Calculated properties

Q: What does r²SCAN give for SiO2 in P3_121 (α-quartz structure, uniaxial strain perpendicular to the (11-20) plane, in-plane lattice parameters fixed)?
A: The energy relative to the unstrained structure at 34.5% tensile strain is 619.5 meV/atom and the energy relative to the unstrained structure at 36% tensile strain is 645.8 meV/atom.

Task: estimate the r²SCAN result for an ordered alloy with aluminum at a site fraction x = 1/6 on the gallium sublattice of GaN (gallium nitride) in P6_3mc (wurtzite-type, uncharged Ga5AlN6 cell in space group P31m, under pure shear stress along [-12-10] on (10-10), remaining stresses relaxed).
Answer: elastic strain energy per atom at a shear strain of 1.4% 0.8 meV/atom, elastic strain energy per atom at a shear strain of 3.5% 5.0 meV/atom, elastic strain energy per atom at a shear strain of 7% 19.9 meV/atom, elastic strain energy per atom at a shear strain of 10.5% 44.2 meV/atom, elastic strain energy per atom at a shear strain of 14% 77.0 meV/atom and elastic strain energy per atom at a shear strain of 17.5% 116.8 meV/atom

Q: What does r²SCAN give for an ordered alloy with boron at a site fraction x = 1/8 on the silicon sublattice of Si in Fd-3m (charge-neutral Si7B cell with P-43m symmetry, sheared on the (111) plane in the [11-2] direction, remaining stresses relaxed to zero)?
A: The elastic strain energy per atom at a shear strain of 38.5% is 300.5 meV/atom.

Task: estimate the r²SCAN result for AlN (aluminum nitride) in P6_3mc (wurtzite-type, sheared along [11-2-3] on (11-22) with the remaining stresses relaxed to zero).
Answer: elastic strain energy per atom at a shear strain of 1.4% 0.9 meV/atom, elastic strain energy per atom at a shear strain of 3.5% 5.5 meV/atom, elastic strain energy per atom at a shear strain of 7% 21.5 meV/atom, elastic strain energy per atom at a shear strain of 10.5% 46.4 meV/atom, elastic strain energy per atom at a shear strain of 12.2% 61.5 meV/atom and elastic strain energy per atom at a shear strain of 14% 77.6 meV/atom